DFT results

At the DFT (r2SCAN) level, an O vacancy with added 2 F near the interface of amorphous Al2O3 on amorphous InGaZnO4 (2.5 Å into the amorphous InGaZnO4 from interface 2) (remark: one site in one model; a nearby site is lower; a lower state of another sort isn't counted; a lower structure may be missing; not checked against measurements) shows an Eb relative to 2 free F atoms (positive if bound), EF at the VBM of a-InGaZnO₄ of 6.62 eV and a total detachment energy of 2 F to free atoms, Fermi level at midgap of amorphous InGaZnO₄ of 8.13 eV.
At the PBE0-D3(BJ)/SMD//B3LYP-D4 level, the breaking of the Ge-O bond in a cluster model of GeO₂, Ge(OH)F₂-OGe(OH)₃, by HF with H₃O⁺ participation in the aqueous phase (3 further explicit waters, etchant at 1 mol/L, its parts already together, associative path) (remark: this method missed its lab check) shows an overall free-energy barrier ΔG‡ (25 °C, largest climb from the reactants or any earlier minimum, even an off-pathway one) of 37.5 kJ/mol and a log₁₀(k_TST/s⁻¹) per bond (25 °C, [preassociated etchant] = 1 M) of 6.2.
At the DFT (r2SCAN) level, an O atom (bonded to 1 In and 3 Zn; 3.09 Å from the defect) at an O vacancy holding two H (charge +2; as one H on metal and a hydroxyl; the missing O was bonded to 2 In and 2 Zn; nearest metals In at 2.0 Å, Zn at 2.5 Å, In at 2.8 Å, Zn at 3.1 Å and Zn at 3.5 Å) in non-crystalline In–Ga–Zn oxide with [In]:[Ga]:[Zn] = 1:1:2 (remark: such values missed their lab check; a learned potential made the glass) shows a ¹⁷O quadrupole coupling C_Q (eQV_zz/h) of -3.20 MHz and an electric field gradient asymmetry parameter of 0.12.
According to PBEsol ΔSCF on r2SCAN+rVV10 geometries, a C atom (bonded to 3 H and C) of intact adsorbed BuSH on clean Si-Co-Si trilayer-terminated CoSi₂(111) (coverage 0.91 per nm²) (remark: not checked against measurements; the hole is probably overscreened in this small cell) has a core-level C 1s binding-energy shift (relative to C bonded to 3 H and C in gaseous BuSH, after adding the adsorbate-free surface's work function) of -0.62 eV.
According to RPBE-D3//r2SCAN+rVV10, F₂-adsorbed hydroxylated m-HfO₂ (1̄11) surface, 2.3 bridging and 2.3 terminal OH groups/nm² (coverage 0.76 per nm², reacted: split into 2 × F (on Hf), 1 F-F bond opened) (remark: not checked against measurements; other products may be lower) has an E_ads for reactive adsorption from the gas phase (negative if exothermic) of -3.91 eV.
At the CCSD(T)//PBE0-D3(BJ) level, the gas-phase reaction PEt3 + H2O → PEt2(OH) + C2H6 (remark: not checked against measurements; the barrier from the reactants' complex may be much higher) shows an apparent enthalpy barrier of the single step at 298 K, relative to infinitely separated reactants of 312.6 kJ/mol.
At the RPBE + dilute-defect thermodynamics with r2SCAN vibrations level, interstitial silicon (Siᵢ) in RuSi [Pm3̄m] (Si-Si dumbbell on Si's site, oriented about ⟨02-1⟩) (remark: not checked against measurements) shows a log10 of the equilibrium defect concentration per lattice site at 400 °C in the stoichiometric crystal of -40.0, a log10 of the equilibrium defect concentration per lattice site at 400 °C with 0.2 at.% excess Ru of -41.9 and a log10 of the equilibrium defect concentration per lattice site at 400 °C with 0.2 at.% excess Si of -38.1.
According to r2SCAN-D4/SMD//B3LYP-D4, the aqueous reaction Si(OH)₃-OH + HCl (Si-O bond cleavage) (3 further explicit waters, etchant at 1 mol/L, its parts already together, associative path) (remark: this method missed its lab check; the change with temperature is unreliable) has a log₁₀(k_TST/s⁻¹) per bond (80 °C, [preassociated etchant] = 1 M) of -0.3.
According to r2SCAN + Boltzmann transport with a constant mean free path, klockmannite CuSe [P6₃/mmc] (r2SCAN structure) (remark: this method missed its lab check; so anisotropic that a polycrystal's value can lie far from the mean) has an apparent carrier conc. n_Hall at 295 K (from magnitude of avg. RH) of 1.08 ×10²² cm⁻³ and a μH/λ at 295 K (mean free path λ in nm) of 2.36 cm²/(V s).
According to DFT (LDA), Mn substituting for Sc at the Σ5 (310)[001] symmetric tilt grain boundary in L12 Al₃Sc (1.89 solute atoms per nm²) has a moment on the Mn solute atom of 2.50 Bohr magnetons.
At the r2SCAN with half a core hole level, an O atom (of a hydroxyl; neighbours In at 2.11 Å (which has 5 O), In at 2.14 Å (6 O); H at 0.988 Å; 0.99 Å from the defect) at interstitial H (charge +1; as a hydroxyl; nearest metals In at 2.4 Å, In at 2.6 Å, In at 2.8 Å, In at 2.9 Å and In at 3.4 Å) in non-crystalline In–Ga–Zn oxide with [In]:[Ga]:[Zn] = 3:1:2 (1 eV broadening, energy scale calibrated to ZnO's measured peak) (remark: not checked against measurements; a learned potential made the glass) shows a maximum cross-section σ_max of the 1st of 3 O K-edge absorption peaks of 0.74 Mb, an O K-edge absorption cross section at the 2nd of 3 peaks of 1.22 Mb and an O K-edge NEXAFS cross section at the 3rd of 3 maxima of 1.01 Mb.
At the CCSD(T)//PBE0-D3(BJ) level, the gas-phase reaction AuMe3(thf) → AuMe3 + THF (thf: tetrahydrofuran) shows a BDE at 298 K of 81.5 kJ/mol.
According to optB88-vdW//rev-vdW-DF2, the reaction Ni(CH2CHCH2)Cp(g) + 1/3 Si3H8(g) → NiSi(s) + 8/5 CpH(g) + 23/15 H2(g) (remark: this method missed its lab check, putting depositions too far uphill) has a reaction energy (electronic) of -1.34 eV, a ΔG_rxn (200 °C, each gas at 1 bar) of -2.40 eV, a ΔG_rxn (300 °C, each gas at 1 bar) of -2.60 eV and a ΔG_rxn (400 °C, each gas at 1 bar) of -2.79 eV.
According to scalar-relativistic r2SCAN, a pair of neutral C and Sr atoms in vacuum (lowest electronic state found) has an energy of the highest occupied orbital at an internuclear distance of 0.9 Å of -5.11 eV, an energy of the highest occupied orbital at an internuclear distance of 1 Å of -5.02 eV, an energy of the highest occupied orbital at an internuclear distance of 1.1 Å of -4.86 eV, an energy of the highest occupied orbital at an internuclear distance of 1.2 Å of -4.60 eV, an energy of the highest occupied orbital at an internuclear distance of 1.3 Å of -4.25 eV and an energy of the highest occupied orbital at an internuclear distance of 1.4 Å of -3.89 eV.
At the PBEsol on HSE06 geometries level, a defect pair of a missing nitrogen atom and carbon on the silicon site (VN–CSi) in beta-Si₃N₄ (charge 0, spin 1/2, on the N site with 3 Si at a mean 1.73 Å, about Cs symmetry, nucleus: N with 1 C at 1.46 Å and 2 Si at 1.76 to 1.78 Å, 1.46 Å from the atom with the most spin, mean of 2 alike) shows an isotropic hyperfine parameter A_iso of ¹⁴N of -1.01 MHz, a dipolar hyperfine coupling T of ¹⁴N (A∥ = A_iso + 2T) of 2.79 MHz and a site spin magnetisation (Voronoi-cell integration) of 0.059 electrons.
At the hybrid DFT (HSE06) level, a defect pair of substitutional boron and substitutional gold (BSi–AuSi) in diamond cubic Si (charge +1, spin 1/2, about C3v symmetry, nucleus: Au with 1 B at 2.23 Å and 3 Si at 2.51 Å, part of the defect, 2.23 Å from the atom with the most spin) (remark: transition-metal guests' couplings missed their lab check; sensitive to the k-mesh) shows an A_iso(¹⁹⁷Au) of 93.2 MHz and a dipolar part T of the ¹⁹⁷Au hyperfine coupling (A∥ = a_iso + 2T) of 17.1 MHz.
At the hybrid DFT (HSE06) level, a defect pair of a missing nitrogen atom and a missing gallium atom (VN–VGa) in wurtzite GaN (charge +3, spin 3/2, about Cs symmetry, nucleus: N with 3 Ga at 1.93 to 1.94 Å, with the most spin, mean of 3 alike) (remark: a state with opposed spins is lower; the ground state is unsure) shows an isotropic hyperfine parameter A_iso of ¹⁴N of 11.1 MHz, a dipolar hyperfine coupling T of ¹⁴N (A∥ = A_iso + 2T) of 13.0 MHz, a ¹⁴N NQCC of 4.55 MHz, an asymmetry parameter η of 0.04, a site spin magnetisation (Voronoi-cell integration) of 0.879 electrons and a net s-electron spin within the atom's projector augmented-wave sphere of 0.023 electrons.
At the rev-vdW-DF2 level, SiHOH* dissociation into OH* and SiH* on Ru(101̄5) (remark: not checked against measurements) shows a reaction energy for separately adsorbed reactants and products of -0.74 eV.
According to r2SCAN on r2SCAN+rVV10 geometries, a surface Ir atom (bonded to H and 9 Ir, and to Si of the adsorbate; 0.2 Å above the adsorbate-free surface's top heavy atom) beside reacted SiHCl3 (split into Cl2Si (on Ir), H (on Ir) and Cl (on Ir)) on adsorbate-free Ir (111) facet (coverage 0.98 per nm²) (remark: other products may be lower) has a Bader charge on Ir in the ground state of -0.46 e and a Bader charge of Ir with the core hole (hole charge included) of -0.58 e.
According to PBE0-D3(BJ)//ωB97X-D3(BJ), the gas-phase reaction Si(CH3)3(N(CH3)2) + Si(OH)(NH2)3 → Si(CH3)3(OSi(NH2)3) + HN(CH3)2 (second reactant: a molecular model of a silanol on nitride; surface modeled: silicon nitride) (remark: not checked against measurements) has a ΔH_rxn at 298 K of -67.5 kJ/mol.
At the RPBE level, the Σ5 (110)/(71̄0)[001] asymmetric tilt boundary in an fcc Rh bicrystal (remark: the same calculation in r2SCAN missed its lab check) shows a specific grain boundary energy of 1.444 J/m².
According to DFT (PBEsol), off-center C on W's site in W5Si3 [I4/mcm] (the 16k W site) (remark: not checked against measurements) has a formation energy relative to the most stable C site in the extreme W-rich limit, where a native defect has zero formation energy of 1.85 eV, a formation energy relative to the most stable C site in the extreme Si-rich limit, where a native defect has zero formation energy of 0.75 eV and a formation energy relative to the most stable C site, at the midpoint of the chemical potential range of 0.81 eV.
According to RPBE on r2SCAN+rVV10 geometries, a shorted capacitor of polar (Pca21) ZrO2 (111) between N-ended WN(0001) electrodes (6 cation planes thick, NiAs-type WN strained to fit the film, abrupt single-domain model, polarization counted from cubic fluorite) (remark: not checked against measurements; an electrode reconstructed) has an out-of-plane electric field in the film (negative when opposite to the polarization) of -5.7 MV/cm.
According to a collision-limit estimate on ωB97M(2)//PBE0-D3(BJ), the gas-phase reaction BF3(NH3) → BF3 + NH3 (remark: not checked against measurements) has a log10 of an upper bound on the high-pressure rate constant in s⁻¹ at 200 °C of 8.4, a log10 of an upper bound on the high-pressure rate constant in s⁻¹ at 300 °C of 9.9 and a log10 of an upper bound on the high-pressure rate constant in s⁻¹ at 400 °C of 11.0.
At the RPBE//rev-vdW-DF2 level, the reaction 2 NH2* → NH3* + NH* on N-terminated ε-TaN(10-11) (remark: not checked against measurements) shows a reaction energy for separately adsorbed reactants and products of 0.49 eV.
According to rev-vdW-DF2//r2SCAN+rVV10, the reaction Al(PMe3)* + PMe3(g) → Al(PMe3)2* at the added Al atom (originally bonded to 5 F) on α-AlF3(01-12) with one added AlF3 unit (1.92 nm² cell) (remark: not checked against measurements; a state may be metastable) has a reaction energy for uptake of the ligand of -1.37 eV.
According to HSE06 + one-dimensional multiphonon theory, C on Si's site next to interstitial H in 4H-SiC [P63mc] (on the quasi-cubic site of Si, net spin 1 μB at charge 0 and 0 μB at charge -1) (remark: other routes probably dominate; depends on where the coupling is taken; such values missed their lab check badly, and real capture can be far faster) has a direct nonradiative multiphonon hole capture cross section at room temperature, initial charge state -1 of 3.1e-22 cm², a direct nonradiative multiphonon hole capture cross section at T = 150 K, initial charge state -1 of 6e-22 cm², a direct nonradiative multiphonon hole capture cross section at T = 450 K, initial charge state -1 of 2.5e-22 cm², a hole capture coefficient Cp at room temperature by direct multiphonon capture, initial charge state -1 of 2.8e-15 cm³/s and an Ea of the hole-capture cross-section σp(T) around 300 K (initial charge state q = -1) of -0.02 eV.
At the ωB97M-V/SMD//B3LYP-D4 with 12 explicit outer waters level, the aqueous equilibrium [Ru(C6H5O2)(H2O)4]²⁺ ⇌ [Ru(C6H4O2)(H2O)4]⁺ + H⁺ (ligand, in any protonation state: catecholate) (remark: this method missed its lab check; the method's mean absolute error on like measurements is 1.6 log units) shows a dissociation constant (pKa, 25 °C) of 2.1 and a standard molar Gibbs energy of reaction at 25 °C of 11.9 kJ/mol.
At the r2SCAN ΔSCF on r2SCAN+rVV10 geometries level, a surface Zr atom (bonded to 8 O; 1.6 Å below the adsorbate-free surface's top heavy atom) beside reacted acetylacetone (enol) (split into C5H7O2 (on Zr) and H (on O)) on OH-terminated m-ZrO₂(1̄11) (4.5 bridging OH nm⁻²) (coverage 0.75 per nm²) (remark: its lab check passed, but had no case like this; other products may be lower; less sure for a transition metal in a compound) shows a Zr 3d5/2 core-level shift with respect to the substrate line of 0.33 eV, a Zr 3d5/2 XPS shift due to initial-state effects, measured from the substrate's own peak of 0.30 eV and a relaxation contribution to the Zr 3d5/2 chemical shift with respect to the substrate peak of 0.03 eV.
According to RPBE + Boltzmann transport, Re₂C [P6₃/mmc] (remark: the same calculation in r2SCAN missed its lab check) has an a-axis phonon-limited resistivity at 673 K of 30.7 uOhm cm, a ρph along the c axis at 673 K of 12.7 uOhm cm and an average electrical resistivity over crystal directions at 673 K, phonon scattering only of 20.8 uOhm cm.
According to DFT (r2SCAN), a suspended 1.21 nm diameter [100]-oriented nanowire of CoSi [P2₁3] (48 atoms per repeat, as Co24Si24, 300 K, current along the wire) (remark: not checked against measurements; magnetic here, unlike the bulk, perhaps spuriously; functionals differ widely on its moments; the k-mesh may miscount a channel) has a ballistic conductance for a Fermi level shift of -0.2 eV of 2.74 G₀, a ballistic conductance for a Fermi level shift of -0.1 eV of 1.71 G₀, a ballistic conductance for a Fermi level shift of +0.1 eV of 1.99 G₀ and a ballistic conductance for a Fermi level shift of +0.2 eV of 2.48 G₀.
According to r2SCAN+rVV10, (Sc, F)-codoped ZrO₂ in the antipolar Pbca structure (3.12% cation and 1.56% anion substitution, respectively) (stress-free, one quasi-random Zr31ScO63F cell) has a Q_Bader(Sc), mean of 2.14 e, a Q_Bader(Zr), mean of 2.69 e, a Q_Bader(O), mean of -1.34 e and a Q_Bader(F), mean of -0.82 e.